Simulation summary

| Formula | Symmetry | System | Theory | Remark | Result |
|---|---|---|---|---|---|
| Al2 Cu1 | P3̄m1, no. 164 | - | DFT (LDA) | - | density of states within about 0.4 eV of the Fermi energy 0.265 states/eV per atom |
| LaRu3C2 | P6/mmm | neutral Ru-on-La antisite, 36-atom cell | DFT (PBE) | - | density of states within about 0.4 eV of the Fermi energy 0.475 states/eV per atom |
| Cd3 S2 Se1 | P3̄m1, no. 164 | - | DFT (r2SCAN) | doubtful: the average over energy may be far from the value at the Fermi level itself, and can even change the other way | density of states within about 0.4 eV of the Fermi energy 0.093 states/eV per atom |
| C3 In1 Nb4 | P6₃/mmc, no. 194 | point defect Zr(Nb) (6-fold site), 12.5% Zr doping | DFT (r2SCAN) | - | density of states within about 0.4 eV of the Fermi energy 0.254 states/eV per atom |
| NbW3Se8 | P-6m2 | neutral W-on-Se antisite (site 2 of 4), 36-atom cell | r2SCAN+rVV10 | - | density of states within about 0.4 eV of the Fermi energy 0.311 states/eV per atom |
| Au1 In1 Pd3 | Cm, no. 8 | - | DFT (PBE) | - | density of states within about 0.4 eV of the Fermi energy 0.590 states/eV per atom |
| Mo3 Re1 S8 | Pmm2, no. 25 | point defect Bi(Mo) (site 1 of 3), substitution level 1/6 | DFT (PBEsol) | - | density of states within about 0.4 eV of the Fermi energy 0.405 states/eV per atom |
| C1 N1 Nb2 | Pmm2, no. 25 | point defect V(Nb)[0] (next to 2 C and 4 N), cell size N_atoms = 32 | DFT (r2SCAN) | - | density of states within about 0.4 eV of the Fermi energy 0.476 states/eV per atom |
| L10 FePd | - | point defect V(Fe)[0], biaxially strained by +1.2% in the (001) plane, cell of 32 atoms | DFT (PBE) | - | density of states within about 0.4 eV of the Fermi energy 0.865 states/eV per atom; spin polarisation near the Fermi level -64.22 %; total spin moment ms of the cell 50.58 μ_B; largest on-site spin moment 3.075 μ_B |
| C2 Mo1 Si1 | R3m, no. 160 | - | SCAN | - | density of states within about 0.4 eV of the Fermi energy 0.439 states/eV per atom |
| Ge1 Pb2 Sn1 | R3m, no. 160 | point defect Sb(Ge), 25% Sb doping | DFT (r2SCAN) | - | density of states within about 0.4 eV of the Fermi energy 0.229 states/eV per atom |
| Ag1 Co1 | R3̄m, no. 166 | point defect V(Co)[0], cell size N_atoms = 32 | DFT (PBEsol) | - | density of states within about 0.4 eV of the Fermi energy 1.100 states/eV per atom; spin polarisation near the Fermi level -73.63 %; total spin moment ms of the cell 25.56 μ_B; largest on-site spin moment 1.827 μ_B |